Computed values

HSE06 gives alpha-cristobalite BeF2 (P41212) a computed band gap of 10.7 eV.